{"compound": "actinium gallium oxide (AcGaO3)", "space_group": "Pm-3m, No. 221", "system": "neutral O monovacancy", "method": "r²SCAN with the RPA's correction", "vacancy formation energy for the most electronegative species with RPA correction [eV]": 5.78}
{"compound": "monticellite (calcium magnesium orthosilicate)", "system": "neutral O monovacancy", "method": "r²SCAN with the RPA's correction", "vacancy formation energy for the most electronegative species with RPA correction [eV]": 6.34}
{"compound": "FeSi-type cobalt monosilicide", "system": "neutral Si monovacancy", "method": "r²SCAN with the RPA's correction", "vacancy formation energy for the most electronegative species with RPA correction [eV]": 1.85}
{"compound": "hafnium titanium carbide (HfTi3C4)", "space_group": "R-3m, No. 166", "system": "neutral C monovacancy", "method": "r²SCAN with the RPA's correction", "vacancy formation energy for the most electronegative species with RPA correction [eV]": 0.89}
{"compound": "CaMg2Cl6", "space_group": "P-31m", "system": "neutral Cl vacancy", "method": "r²SCAN with the RPA's correction", "vacancy formation energy for the most electronegative species with RPA correction [eV]": 5.12}
{"compound": "orthorhombic LaGaO3", "space_group": "Pnma", "system": "neutral O vacancy", "method": "r²SCAN+U with the RPA's correction", "vacancy formation energy for the most electronegative species with RPA correction [eV]": 5.90}
{"compound": "magnesium tungsten oxide (Mg2WO6)", "space_group": "C2/c, No. 15", "system": "neutral O monovacancy", "method": "r²SCAN+U with the RPA's correction", "vacancy formation energy for the most electronegative species with RPA correction [eV]": -0.23}
{"compound": "fluorite-type cobalt disilicide", "space_group": "Fm-3m, No. 225", "system": "neutral Si monovacancy", "method": "r²SCAN with the RPA's correction", "vacancy formation energy for the most electronegative species with RPA correction [eV]": 1.97}